Computed values

[DFT-r2SCAN] ZrCo₂Al (Pm-3m): elastic stiffness c44 = 80.60 GPa, maximum local spin moment = 0.980 μ_B, Voigt-Reuss-Hill Poisson ratio ν_VRH = 0.276, polycrystalline P-wave velocity = 6.063 km s⁻¹, S-wave velocity of the polycrystalline material = 3.373 km s⁻¹, Debye temperature derived from elastic moduli = 464.0 K
[DFT-PBEsol] Sr₂ZnGa₃Al₄ (P-4m2), Cd substituting for Ga (4-fold site), 1-in-12 replacement: density of states within about 0.4 eV of the Fermi energy = 0.261 states/eV per atom
[DFT-HSE06] PbSn₄SeTe₄(100) surface (I4/mmm), slab thickness = 4.4 Å: valence band maximum below the vacuum level = 4.99 eV
[HSEsol] Ba₂RhBiN (P4/mmm): density of states within about 0.4 eV of the Fermi energy = 0.294 states/eV per atom
[DFT-HSE06] InGaAsSb (P4mm): density of states within about 0.4 eV of the Fermi energy = 0.308 states/eV per atom
[rMS-RPBEl] SnHg₃Se₄ (I-42m) (remark: doubtful: the gap is so narrow that the bands may be inverted): orientationally averaged effective hole mass (harmonic average) = 0.748 mₑ
[DFT-r2SCAN] HfPd12In3 (P4/mmm), Pt substituting for Pd (site 2 of 5), 1 in 24: energy of substitution = 0.04 eV
[rMS-RPBEl] Fe (Fm-3m) (remark: doubtful): total magnetic moment per atom = 2.74 μB per atom [lab value: Fe (Im-3m): saturation moment per atom 2.22 μB (ground state)]
[HSE03] KScSeTe (R3m): calculated band gap = 1.51 eV
[DFT-PBEsol] Ru₇Co(11-20) surface (P-6m2), slab thickness = 6.7 Å: surface energy γ = 3.68 J/m^2
[WC] YSeF (Pnma): calculated largest Eg near the Fermi energy = 2.370 eV, calculated E_LUMO − E_HOMO = 2.370 eV
[DFT-PBEsol] Ga₃AlAs₂Sb₂ (Cm): heat of formation = -0.18 eV atom⁻¹
[DFT-PBEsol] Sc₃O (R-3c): density of states within about 0.2 eV of the Fermi energy = 1.091 states/eV per atom, G_VRH = 51.49 GPa, VRH-averaged elastic modulus E = 130.5 GPa, elastic stiffness c11 = 156.7 GPa, elastic stiffness c12 = 70.99 GPa, elastic stiffness c13 = 50.91 GPa
[DFT-r2SCAN] La₂Sb (P4/nmm): lattice constant a = 4.684 Å, lattice constant c = 9.158 Å, mass density = 6.603 g/cc, average nearest-neighbor distance ⟨dNN⟩ = 3.321 Å, minimum nearest-neighbour distance = 3.312 Å [lab value: La2Sb (I4/mmm): density 6.87 g/cm³ (298 K, X-ray density)]
[DFT-HSE06] LaRhAl11 (P-1), neutral La-on-Al antisite (next to 12 Al, 1 La and 1 Rh), 26-atom cell: density of states within about 0.4 eV of the Fermi energy = 0.331 states/eV per atom
[DFT-HSE06] SrWO₄(110) surface (Cmc2₁), slab thickness = 7.5 Å: calculated direct band gap = 4.849 eV
[DFT-PBEsol] Hf₄MnFe₃ (P4/mmm): S-wave velocity of the polycrystalline material = 2.569 km s⁻¹, Debye temperature derived from elastic moduli = 346.9 K
[optB88-vdW] Cs₂Pt₃S₄ (Fmmm), neutral Pt antisite on the S site, cell size N_atoms = 36: calculated largest Eg near the Fermi energy = 1.306 eV, calculated E_LUMO − E_HOMO = 1.306 eV
[r²SCAN+rVV10] CrAu3 (I4/mmm): density of states within about 0.4 eV of the Fermi energy = 0.274 states/eV per atom, maximum local spin moment = 3.916 μ_B
[DFT-HSE06] 2H-BaNiO3 (P63/mmc), Zr substituting for Ni, 1 in 6: calculated largest Eg near the Fermi energy = 3.154 eV, calculated E_LUMO − E_HOMO = 3.154 eV
[r²SCAN+rVV10] Nb₅Cr₄Fe(110) surface (P4/mmm), slab thickness = 8.6 Å: density of states within about 0.2 eV of the Fermi energy = 0.889 states/eV per atom, spin polarization ratio near the Fermi energy = -21.19 %, maximum local spin moment = 2.864 μ_B
[DFT-r2SCAN] LaNiCu2 (R3m), (11-20) surface, 6.2 Å film: density of states within about 0.2 eV of the Fermi energy = 0.522 states/eV per atom
[DFT-r2SCAN] Cu2GeS3 (Imm2), I substituting for S (next to 2 Cu and 2 Ge), 1 in 15: density of states within about 0.4 eV of the Fermi energy = 0.124 states/eV per atom
[DFT-r2SCAN] Sc6Ag5Cu (Immm), neutral O interstitial, 24-atom cell: density of states within about 0.4 eV of the Fermi energy = 0.718 states/eV per atom
[PBEsol+D3(BJ)] SrGaBi(100) surface (Pnma), slab thickness = 12.5 Å: density of states within about 0.2 eV of the Fermi energy = 0.355 states/eV per atom
[DFT-r2SCAN] hexagonal PdTe, neutral Te antisite on the Pd site, Te-rich limit, 32-atom supercell: formation enthalpy = 1.54 eV
[PET-OMat-S (machine-learned potential)] Rb₂KAs (P6₃/mmc), Si substituting for As, 1-in-8 replacement: energy of substitution = 2.40 eV
[DFT (LDA)] Cs₂GeF₂Cl₄(100) surface (I4/mmm), slab thickness = 3.5 Å: valence band maximum below the vacuum level = 6.51 eV
[r²SCAN+rVV10] MnCo₅Ga₄(101) surface (P4/mmm), slab thickness = 11.1 Å (remark: doubtful): WF = 4.22 eV
[DFT-HSE06] CaGa2P2O7 (R32): mass density = 3.297 g/cc, average nearest-neighbor distance ⟨dNN⟩ = 1.725 Å, lattice constant a = 5.039 Å, lattice constant c = 24.29 Å, mean bond length at the P site for 3-fold coordination = 1.628 Å
[rev-vdW-DF2] Sn₂TiTe₆ (P-31m): heat of formation = -0.28 eV atom⁻¹
[DFT-r2SCAN] Pt2B (P63/mmc), (10-11) surface, 9.8 Å film: WF = 5.21 eV